First-principles data

Mg3SnP2Se2 (space group Pmc21, #26) / r²SCAN / formation energy -0.94 eV per atom
Ni12AlO26 (space group R-3, #148), double counting: following, bands: r2scan, kelvin: 600 / r2SCAN+DMFT at 600 K, paramagnetic / DMFT gap in the paramagnetic phase 0.0 eV / m*/m_band (DMFT) 1.08 / γ_DMFT per f.u. 49.5 mJ/(mol K²) / max. long-lived local moment mz (DMFT, PM phase) 0.02 μ_B / largest instantaneous local magnetic moment along one axis from DMFT 1.18 μ_B
YSe2F (space group P21/m, #11) / r2SCAN+rVV10 / magnetic moment per atom 0.00 μ_B/atom
Co2CrGe (space group Fm-3m, #225) / r2SCAN+rVV10 / formation energy -0.12 eV per atom
CuZnGaS3 (space group I212121, #24) / r²SCAN / bulk modulus 83 GPa
CoFe3In3SnO12 (space group R3, #146) / r2SCAN+U / mass per unit volume 6.44 g/cm3 / decomposition energy ΔEd (compound minus competing phases) 43 meV per atom
TaNb2O5 (space group P-1, #2) / r²SCAN (remark: the magnetic order is undecided) / magnetic moment per atom 0.02 μ_B/atom
HfAlC (space group P3, #143) / r²SCAN / mass per unit volume 8.74 g/cm3 / decomposition energy ΔEd (compound minus competing phases) 93 meV per atom / cohesive energy per atom 6.51 eV per atom / DOS(EF) 0.21 per eV per atom
V3Cu2 (space group Fmmm, #69) / r²SCAN / formation energy 0.02 eV per atom
Ba2LuO3(O2) (space group P21/c, #14) / HSE06 / computed band gap 2.52 eV
Cr3Fe3Si2B (space group P-62m, #189) / r²SCAN / mean atomic volume 11.1 Å³/atom
Li7SbS2 (space group Imm2, #44), (110) facet / r2SCAN+rVV10 / surface energy per unit area 0.45 J/m2
Mg4Sc3Ti5S16 (space group R-3m, #166) / r²SCAN (remark: the magnetic order is undecided) / magnetic moment per atom 0.18 μ_B/atom
Li3MgFe4As4 (space group Pmm2, #25) / r²SCAN / highest magnetic moment on any atom 2.95 μ_B / magnetization 0.00 T / energy of the lowest non-ferromagnetic order relative to the ferromagnetic state -59 meV per magnetic atom
Al2Ti3O5 (space group P-1, #2) / r2SCAN+U / computed lowest direct bandgap 0.42 eV
LaLuTe3 (space group Fddd, #70) / r2SCAN+rVV10 / mean atomic volume 36.0 Å³/atom
Mo2O3(OH) (space group P1, #1) / r2SCAN+U / formation energy -1.79 eV per atom
Ni2FeF7 (space group P4/mmm, #123) / r2SCAN+U / mass per unit volume 3.76 g/cm3 / decomposition energy ΔEd (compound minus competing phases) 146 meV per atom
GdSbO3 (space group P21/m, #11) / r²SCAN / mean atomic volume 15.8 Å³/atom
Na3Os3Mo5O24 (space group R3, #146) / r2SCAN+U / formation energy -1.74 eV per atom
Rb3Y(AsO4)2 (space group P-3m1, #164) / r²SCAN / mean atomic volume 17.3 Å³/atom
GeV2S5 (space group P-4m2, #115) / r2SCAN+rVV10 / mean atomic volume 18.8 Å³/atom
MgV3O9 (space group C2/c, #15) / r²SCAN / m_net per magnetic atom (spins free to rotate) 0.50 μ_B
CmSI (space group P21/c) / r2SCAN+rVV10 / mean atomic volume 29.3 Å³/atom